At the r²SCAN+rVV10, Reuss's bound at 300 K level, rock-salt ClNa shows a r2SCAN Reuss-averaged bulk modulus at 300 K of 25.6 GPa. In experiments on it, the bulk modulus is 24.3 GPa. According to r²SCAN, Reuss's bound at 300 K, scheelite-type CaO4Se has a r2SCAN Reuss-averaged bulk modulus at 300 K of 79.7 GPa. According to r²SCAN+rVV10, Reuss's bound at 300 K, Cs2Te (cesium telluride) (space group Fm-3m) has a r2SCAN Reuss-averaged bulk modulus at 300 K of 10.9 GPa. According to r²SCAN, Reuss's bound at 300 K, BeWN2 (space group R3m) has a r2SCAN Reuss-averaged bulk modulus at 300 K of 296.6 GPa. At the r²SCAN, Reuss's bound at 300 K level, Y3CuTe5 (yttrium copper telluride) (space group Cmcm) shows a r2SCAN Reuss-averaged bulk modulus at 300 K of 29.9 GPa. According to r²SCAN, Reuss's bound at 300 K, C3Mo2N2Ti3 (space group P6_3/mmc) has a r2SCAN Reuss-averaged bulk modulus at 300 K of 305.1 GPa. At the r²SCAN, Reuss's bound at 300 K level, intermetallic HfZr3Re6Zn2 (space group P3m1) shows a r2SCAN Reuss-averaged bulk modulus at 300 K of 218.6 GPa. According to r²SCAN+rVV10, Reuss's bound at 300 K, CdIn2SnSb4 (space group I-42m) has a r2SCAN Reuss-averaged bulk modulus at 300 K of 44.4 GPa.